{"compound": "clean Ru(0001)", "system": "reaction Ru(tmm)(CO)3 → C7H5O3Ru* + H* (by C-H scission; Ru(tmm)(CO)3 = tricarbonyl(trimethylenemethane)ruthenium) at a full inhibitor layer of phenylphosphonic acid (bound by PhPO3H2 → PC6H6O3* + ½ H2; 1.9 per nm²), A = 1.57 nm² per cell", "method": "r2SCAN+rVV10", "remark": "the inhibitors move aside, over an unknown barrier", "Bader charge of the reacting Ru atom at the transition state [e]": 0.12, "Bader charge of the reacting C atom at the transition state [e]": -0.34, "Bader charge of the reacting H atom at the transition state [e]": 0.00}
{"compound": "HfO2 (amorphous, 6.7 surface F per nm²)", "system": "reaction MoCl5 → MoCl4* + Cl*, A = 1.19 nm², P = 10 Pa", "method": "transition-state theory on optB88-vdW//r2SCAN+rVV10", "remark": "r2SCAN+rVV10 missed its lab check on sticking probabilities; a lower path may exist; one patch of a glass that a learned potential made; the slab has a lower form", "Arrhenius activation energy of the reaction from the adsorbed state (250 °C) [eV]": 0.13, "log10 of the rate constant of the reaction from the adsorbed state in s⁻¹ (250 °C)": 11.0, "log10 of the reverse rate constant in s⁻¹ (250 °C)": 6.8, "log10 of the forward rate per site in s⁻¹, ignoring the reverse reaction (250 °C)": 4.1}
{"compound": "O-precovered W(110) (θ = 0.5 ML, threefold hollows, 2×1 structure)", "system": "reaction MoCl5 → MoCl4* + Cl* at a full inhibitor layer of (dimethylamino)trimethylsilane (bound by SiMe3(NMe2) → SiC3H9* + C2H6N*; 1.2 per nm²), less one molecule per cell,, A = 1.70 nm², P = 10 Pa", "method": "transition-state theory on rev-vdW-DF2//r2SCAN+rVV10", "remark": "not checked against measurements; from a constrained structure, not a true saddle; with estimated vibrations", "log10 of the rate constant of the reaction from the adsorbed state in s⁻¹ (400 °C)": 8.2}
{"compound": "clean Cu(111)", "system": "reaction Al(iBu)3 → Al(iBu)2* + iBu* (Al(iBu)3 = triisobutylaluminium), A = 1.48 nm² per cell", "method": "optB88-vdW//r2SCAN+rVV10", "remark": "not checked against measurements", "reaction energy (from the separated reactants to the adsorbed products) [eV]": -1.46}
{"compound": "a-MoO3 with 4.1 OH/nm² (Mo native oxide model)", "system": "reaction O-H* + Ru(EtCp)2 → O-Ru(EtCp)* + EtCpH (Ru(EtCp)2 = bis(ethylcyclopentadienyl)ruthenium) at a full inhibitor layer of bis(dimethylamino)dimethylsilane (bound by SiMe2(NMe2)2 + H* → SiC4H12N* + C2H7N; 2.0 per nm²), A = 1.46 nm² per cell", "method": "HSE06-D3(BJ)//r2SCAN+rVV10", "remark": "not checked against measurements; a spectator ligand has slipped on or left its metal; one patch of a glass that a learned potential made", "reaction energy (from the separated reactants to the adsorbed products) [eV]": 2.29}
{"compound": "hydroxylated (0001) surface of wurtzite ZnO with 5.6 bridging OH groups per nm²", "system": "reaction Hf(NMe2)4 → Hf(NMe2)3* + NMe2* (Hf(NMe2)4 = tetrakis(dimethylamido)hafnium) at a full inhibitor layer of aniline (bound by aniline + OH* → C6H6N* + H2O; 4.9 per nm²), A = 1.44 nm², P = 10 Pa", "method": "transition-state theory on optB88-vdW//r2SCAN+rVV10", "remark": "not checked against measurements; from a constrained structure, not a true saddle; the final products' energy is unknown; the polar slab has an unscreened field; with estimated vibrations", "log10 of the net rate per site in s⁻¹, ignoring competing reactions (150 °C)": -96.5, "log10 of the net rate per site in s⁻¹, ignoring competing reactions (250 °C)": -79.5, "log10 of the net rate per site in s⁻¹, ignoring competing reactions (350 °C)": -68.0}
{"compound": "bare amorphous Al2O3", "system": "reaction Mo(PhEt)2 → Mo(PhEt)* + PhEt (Mo(PhEt)2 = bis(ethylbenzene)molybdenum), 1.11 nm² cell", "method": "r2SCAN+rVV10", "remark": "this method missed its lab check on barriers; a lower path may exist; crowded by its periodic images; from a constrained structure, not a true saddle; includes a rearrangement of the surface; one patch of a glass that a learned potential made", "activation barrier (from the adsorbed state) [eV]": 1.32}
{"compound": "TiN(111) capped with a complete F layer in place of the next N layer", "system": "reaction F* + MoOCl4 → Cl* + MoOFCl3, A = 0.93 nm² per cell", "method": "rev-vdW-DF2//r2SCAN+rVV10", "remark": "r2SCAN+rVV10 missed its lab check on barriers; a lower path may exist; a structure isn't fully relaxed; includes a rearrangement of the surface; its electronic state is in doubt; other bonds change too; the path was followed in a higher electronic state; the saddle may be that of another motion", "activation barrier (from the adsorbed state) [eV]": 0.43}
{"compound": "a-SiO2 with a surface OH coverage of 4.1 per nm²", "system": "reaction O-H* + Ru(tmm)(CO)3 → O-Ru(CO)3(tmm·H)* (Ru(tmm)(CO)3 = tricarbonyl(trimethylenemethane)ruthenium) at a full inhibitor layer of benzoic acid (bound by PhCOOH + OH* → C7H5O2* + H2O; 3.4 per nm²), less one molecule per cell,, A = 1.45 nm², P = 10 Pa", "method": "transition-state theory on HSE06-D3(BJ)//r2SCAN+rVV10", "remark": "not checked against measurements; one patch of a glass that a learned potential made; the product can fall back, so it assumes a further step that takes 1 s; the slab has a lower form; with estimated vibrations", "log10 of the net rate per site in s⁻¹, ignoring competing reactions (150 °C)": -23.8, "log10 of the net rate per site in s⁻¹, ignoring competing reactions (250 °C)": -22.0, "log10 of the net rate per site in s⁻¹, ignoring competing reactions (350 °C)": -20.8}
{"compound": "clean Ta(110)", "system": "reaction [C6H5N]H* + HfCl4 → [C6H5N]HfCl3* + HCl at a full inhibitor layer of aniline (bound by aniline → C6H6N* + ½ H2; 2.4 per nm²), A = 1.23 nm² per cell", "method": "r2SCAN+rVV10", "Bader charge of the reacting N atom at the transition state [e]": -1.39, "Bader charge of the reacting H atom at the transition state [e]": 0.34, "Bader charge of the reacting Hf atom at the transition state [e]": 2.39, "Bader charge of the reacting Cl atom at the transition state [e]": -0.41}
{"compound": "(0001) surface of wurtzite CoO bearing 5.7 bridging OH groups per square nanometre, representing cobalt native oxide", "system": "reaction Ru(tmm)(CO)3 → Ru(tmm)(CO)2* + CO (Ru(tmm)(CO)3 = tricarbonyl(trimethylenemethane)ruthenium) at a full inhibitor layer of butylphosphonic acid (bound by BuPO3H2 → PC4H10O3* + H*; 2.8 per nm²), less one molecule per cell,, A = 1.40 nm² per cell", "method": "r2SCAN+rVV10", "remark": "not checked against measurements; an unconfirmed saddle", "transition-state energy (relative to the separated reactants) [eV]": 0.78, "activation barrier (from the adsorbed state) [eV]": 1.75, "shift of the transition-state energy by the inhibitor (inhibited less uninhibited surface, each at its best site) [eV]": 0.09}
{"compound": "clean Rh(111)", "system": "reaction [C4H9S]* + Hf(NMe2)4 → NMe2* + [C4H9S]Hf(NMe2)3 (Hf(NMe2)4 = tetrakis(dimethylamido)hafnium) at a full inhibitor layer of butanethiol (bound by BuSH → C4H9S* + ½ H2; 7.0 per nm²), A = 0.99 nm², P = 10 Pa", "method": "transition-state theory on rev-vdW-DF2//r2SCAN+rVV10", "remark": "not checked against measurements; a surface atom is drawn up, over an unknown barrier; an inhibitor lifts off the surface, over an unknown barrier; from a constrained structure, not a true saddle; its electronic state is in doubt; r2SCAN+rVV10's magnetism here may be an artefact; with estimated vibrations", "Arrhenius activation energy of the reaction from the adsorbed state (250 °C) [eV]": 3.56, "log10 of the rate constant of the reaction from the adsorbed state in s⁻¹ (250 °C)": -25.9, "log10 of the reaction probability per collision (250 °C)": -41.9}
{"compound": "amorphous WO3 with 4.1 OH per nm² (a model of tungsten's native oxide), carrying the product of O-H* + Ru(EtCp)(dmpd) → O-Ru(EtCp)* + Hdmpd", "system": "reaction Ru(EtCp)* + H2 → RuH(EtCp)* + H* (with that H on an atom that held the fragment), 1.46 nm² cell, gas at 10 Pa", "method": "transition-state theory on HSE06-D3(BJ)//r2SCAN+rVV10", "remark": "not checked against measurements; its electronic state is in doubt; one patch of a glass that a learned potential made; the adsorbed and transition states count from slightly different forms of the surface; the precursor's own reaction is doubtful; the product can fall back, so it assumes a further step that takes 1 s; the reference surface relaxed to a lower form", "log10 of the net rate per site in s⁻¹, ignoring competing reactions (150 °C)": -15.2, "log10 of the net rate per site in s⁻¹, ignoring competing reactions (250 °C)": -14.3, "log10 of the net rate per site in s⁻¹, ignoring competing reactions (350 °C)": -13.7, "log10 of the net rate per site in s⁻¹, ignoring competing reactions (450 °C)": -13.2}
{"compound": "amorphous Si3N4 with 4.3 NH2 and 4.3 NH per nm²", "system": "reaction N-H* + Si(NCO)4 → N-Si(NCO)3* + HNCO, 1.16 nm² cell", "method": "rev-vdW-DF2//r2SCAN+rVV10", "remark": "r2SCAN+rVV10 missed its lab check on barriers; its edge-sharing tetrahedra may be unusually reactive; one patch of a glass that a learned potential made; the slab has a lower form", "activation barrier (from the adsorbed state) [eV]": 0.42, "transition-state energy (relative to the separated reactants) [eV]": -0.40}
{"compound": "OH-terminated disordered RuO2 layer on Ru(0001) at 3.8 OH/nm², modelling native ruthenium oxide", "system": "bis(ethylcyclopentadienyl)ruthenium adsorbed on a full inhibitor layer of acetylacetone (enol) (bound by Hacac + OH* → C5H7O2* + H2O; 2.5 per nm²), less one molecule per cell,, A = 1.57 nm² per cell", "method": "transition-state theory on optB88-vdW//r2SCAN+rVV10", "remark": "not checked against measurements; its electronic state is in doubt; one patch of a glass that a learned potential made; with estimated vibrations", "Arrhenius activation energy of molecular desorption (250 °C) [eV]": 1.43, "log10 of the rate constant of molecular desorption in s⁻¹ (150 °C)": 1.2, "log10 of the rate constant of molecular desorption in s⁻¹ (250 °C)": 4.5, "log10 of the rate constant of molecular desorption in s⁻¹ (350 °C)": 6.7}
{"compound": "bare c-TaN(100) (distorted)", "system": "reaction MoO2Br2 → MoOBr2* + O*, A = 1.54 nm² per cell", "method": "RPBE//r2SCAN+rVV10", "remark": "r2SCAN+rVV10 missed its lab check on barriers; a higher saddle may lie on the way; its electronic state is in doubt; other bonds change too; the ideal slab's distortion is peculiar to this cell; the saddle may be that of another motion", "activation barrier (from the adsorbed state) [eV]": 1.00, "transition-state energy (relative to the separated reactants) [eV]": -2.98}